According to r2SCAN+SOC, In$_{Si}$ in pentaniobium trisilicide (P6$_{3}$/mcm) (1-in-12 replacement) (remark: doubtful: the average over energy may be far from the value at the Fermi level itself, and can even change the other way) has a density of states within about 0.4 eV of the Fermi level of 0.548 states/eV per atom.

According to DFT (PBEsol), Si$_{In}$ (site 1 of 7) in In$_{7}$N$_{3}$P$_{3}$As (Cm) (x_Si = 7.14%) has a density of states within about 0.4 eV of the Fermi level of 0.117 states/eV per atom.

According to DFT-LDA, Pb$_{Ag}$ (6-fold site) in BaAg$_{2}$Bi$_{2}$ (P$\bar{1}$) (1-in-12 replacement) has a density of states within about 0.4 eV of the Fermi level of 0.342 states/eV per atom.

According to DFT (PBEsol), Ge$_{Sn}$ (8-fold site) in In$_{5}$Ga$_{2}$Sn$_{4}$ (C2/m) (1-in-12 replacement) has a density of states within about 0.4 eV of the Fermi level of 0.453 states/eV per atom.

According to r2SCAN+SOC, Ti$_{Ta}$ (next to 5 Ru and 3 Ta) in Ta$_{2}$Ru (P$\bar{3}$m1) (1-in-24 replacement) has a density of states within about 0.4 eV of the Fermi level of 0.434 states/eV per atom.

At the r2SCAN meta-GGA level, Ir$_{Co}$ (4-fold site) in MgCo$_{6}$AsP$_{3}$ (P$\bar{6}$m2) (1-in-18 replacement) shows a density of states within about 0.4 eV of the Fermi level of 0.584 states/eV per atom.

At the r2SCAN+rVV10 level, Fe$_{Co}$ in CaCo$_{2}$BP (I4mm) (1-in-10 replacement) shows a density of states within about 0.4 eV of the Fermi level of 0.397 states/eV per atom.

At the r2SCAN meta-GGA level, Cu$_{Mo}$ in MoAl$_{5}$ (R$\bar{3}$c) (1-in-8 replacement) shows a density of states within about 0.4 eV of the Fermi level of 0.290 states/eV per atom.

According to r2SCAN+SOC, C$_{P}$ in Ba$_{2}$ScP$_{2}$ (C2/c) (1-in-12 replacement) has a density of states within about 0.4 eV of the Fermi level of 0.552 states/eV per atom.

According to optPBE-vdW, HfZrTiTe$_{4}$Se$_{2}$ (Cm) has a density of states within about 0.4 eV of the Fermi level of 0.344 states/eV per atom.

At the HSE12 level, neutral V$_{Rh}$ (10-fold site) in Rh$_{5}$In$_{7}$ (I4mm) (supercell of 36 atoms) shows a density of states within about 0.4 eV of the Fermi level of 0.387 states/eV per atom.

According to HSE12s, Pt9ZnIn2 (P4/mmm) has a density of states within about 0.4 eV of the Fermi level of 0.558 states/eV per atom.

According to SOGGA11, B$_{C}$ in V$_{3}$Al$_{2}$C (P4$_{1}$32) (x_B = 25%) has a density of states within about 0.4 eV of the Fermi level of 0.542 states/eV per atom.

At the r2SCAN meta-GGA level, As$_{S}$ in Sc$_{2}$GeS (R$\bar{3}$m) (1-in-7 replacement) shows a density of states within about 0.4 eV of the Fermi level of 0.299 states/eV per atom.

According to HSE06 hybrid DFT, VNi$_{2}$Si$_{3}$ (R3m) has a density of states within about 0.4 eV of the Fermi level of 0.325 states/eV per atom.

At the DFT (PBEsol) level, VRu$_{4}$Si$_{3}$ (P4/mmm) shows a density of states within about 0.4 eV of the Fermi level of 0.534 states/eV per atom, a spin polarisation near the Fermi level of 52.26 % and a largest spin moment on one atom of 0.904 μB.

At the r2SCAN meta-GGA level, Cd$_{Ti}$ in hexagonal titanium diboride (1-in-8 replacement) shows a density of states within about 0.4 eV of the Fermi level of 0.174 states/eV per atom.

At the r2SCAN meta-GGA level, K$_{2}$TiNbO$_{6}$ (P4mm) shows a density of states within about 0.4 eV of the Fermi level of 0.345 states/eV per atom, a spin polarisation near the Fermi level of -64.60 % and a largest spin moment on one atom of 0.344 μB.

According to MVS, Hf$_{3}$W$_{3}$C$_{4}$Si$_{2}$ (P3m1) has a density of states within about 0.4 eV of the Fermi level of 0.384 states/eV per atom.

According to DFT (PBEsol), ZnCu3O4 (Pm-3m) has a density of states within about 0.4 eV of the Fermi level of 0.543 states/eV per atom, a shear modulus (Hill average) of 48.87 GPa, a Young's modulus (Hill average) of 135.6 GPa, a Poisson's ratio (Hill average) of 0.388, a longitudinal speed of sound in a polycrystal of 6.099 km/s and a transverse speed of sound in a polycrystal of 2.613 km/s.

According to OFR2, neutral B$_{i}$ in Co$_{6}$BSi$_{2}$ (P$\bar{6}$2m) (supercell of 27 atoms) has a density of states within about 0.4 eV of the Fermi level of 0.899 states/eV per atom, a spin polarisation near the Fermi level of -46.13 %, a net spin moment of the cell of 14.43 μB and a largest spin moment on one atom of 1.022 μB.

At the r2SCAN+D3(BJ)-ATM+SOC level, Ta$_{6}$GeSe$_{11}$ (P3) (large pair separation) shows a density of states within about 0.4 eV of the Fermi level of 0.609 states/eV per atom.

According to GAM, Hg$_{Ga}$ (5-fold site) in SrAu$_{2}$Ga$_{2}$ (Cmme) (1-in-12 replacement) has a density of states within about 0.4 eV of the Fermi level of 0.451 states/eV per atom.

At the HSE12s level, neutral V$_{Hf}$ in ScHf$_{6}$N$_{8}$ (Fm$\bar{3}$m) (supercell of 30 atoms) shows a density of states within about 0.4 eV of the Fermi level of 0.077 states/eV per atom.

According to mBEEF, Si substituting for Rh in NbRh3 (Pm-3m) (8.33% Si) has a density of states within about 0.4 eV of the Fermi level of 0.422 states/eV per atom.

At the DFT (PBEsol) level, neutral V$_{Zn}$ (14-fold site) in Y$_{4}$Zn$_{3}$Ga (R$\bar{3}$m) (supercell of 32 atoms) shows a density of states within about 0.4 eV of the Fermi level of 0.832 states/eV per atom.

At the r2SCAN meta-GGA level, Pt$_{Au}$ (14-fold site) in CaY$_{2}$Au$_{3}$ (P4/mmm) (1-in-12 replacement) shows a density of states within about 0.4 eV of the Fermi level of 0.554 states/eV per atom.

At the r2SCAN meta-GGA level, Na$_{2}$CuN (P4/mmm) shows a density of states within about 0.4 eV of the Fermi level of 0.281 states/eV per atom.

At the r2SCAN meta-GGA level, a neutral Co vacancy (site 3 of 3) in FeCo5Ni12 (Cmmm) (36-atom cell) shows a density of states within about 0.4 eV of the Fermi level of 0.908 states/eV per atom, a spin polarisation near the Fermi level of -70.34 %, a net spin moment of the cell of 39.84 μB and a largest spin moment on one atom of 3.147 μB.

According to HISS, Nb$_{3}$VN$_{4}$ (P3m1) has a density of states within about 0.4 eV of the Fermi level of 0.223 states/eV per atom.

According to HSE12s, Ca substituting for Mg in MgLa2Pd3As4 (P-4m2) (1 in 4) has a density of states within about 0.4 eV of the Fermi level of 0.267 states/eV per atom.

At the DFT (PBEsol) level, Eu$_{2}$Ag$_{2}$PAs (P$\bar{6}$m2) (remark: doubtful: the average over energy may be far from the value at the Fermi level itself, and can even change the other way) shows a density of states within about 0.4 eV of the Fermi level of 2.360 states/eV per atom.